First-principles data

Mn3Pt (space group Pm-3m), (111) surface, 4.1 Å film
functional: HSE06
density of states within about 0.2 eV of the Fermi energy: 0.580 states/eV per atom
spin polarisation in the vicinity of the Fermi level: -28.39 %

Ta2VC2, (11-20)-oriented film, ~9 Å thick, indexed on the ordered crystal's axes
functional: r2SCAN
density of states within about 0.2 eV of the Fermi energy: 0.580 states/eV per atom

MgScHf, (100) film, about 8 Å thick, with Ag for the outermost Mg
functional: r2SCAN
density of states within about 0.2 eV of the Fermi energy: 1.268 states/eV per atom

BaPd2P4 (space group I4/mmm), (100) surface, 3.4 Å film
functional: r2SCAN+rVV10
remark: doubtful
density of states within about 0.2 eV of the Fermi energy: 0.328 states/eV per atom

tetragonal Ti2VSi2(100) slab (space group P4/mbm), d_slab = 6.4 Å
functional: LDA
density of states within about 0.2 eV of the Fermi energy: 1.302 states/eV per atom
max. atomic spin moment ms: 0.001 μ_B
spin polarisation in the vicinity of the Fermi level: -3.23 %

tetragonal Mg2LaInSi (space group I4mm)
functional: HSE06
density of states within about 0.2 eV of the Fermi energy: 0.452 states/eV per atom

trigonal RhPt2Ga2(10-11) slab (space group P-3m1), d_slab = 8.8 Å
functional: HSE12
density of states within about 0.2 eV of the Fermi energy: 0.274 states/eV per atom

rhombohedral PtNi2Sn4 (space group R-3m)
functional: PBEsol
density of states within about 0.2 eV of the Fermi energy: 0.342 states/eV per atom
isotropic shear modulus μ (Hill approximation): 52.00 GPa
Hill-averaged Young's modulus: 136.0 GPa
C11: 176.3 GPa
C12: 97.65 GPa
C13: 75.86 GPa

CaLa4Ag5 (space group P4/mmm), (110) surface, 10.5 Å film
functional: BLYP
density of states within about 0.2 eV of the Fermi energy: 1.084 states/eV per atom

tetragonal Nb5Ga3(101) slab (space group I4/mcm), d_slab = 4.5 Å
functional: HSE06
density of states within about 0.2 eV of the Fermi energy: 0.580 states/eV per atom

monoclinic La3Pt4Ge2(110) slab (space group C2/m), d_slab = 8.0 Å
functional: r2SCAN+SOC
density of states within about 0.2 eV of the Fermi energy: 0.632 states/eV per atom

Sc8FeCu2 (space group C2/m), (110) surface, 4.5 Å film
functional: r2SCAN
density of states within about 0.2 eV of the Fermi energy: 1.251 states/eV per atom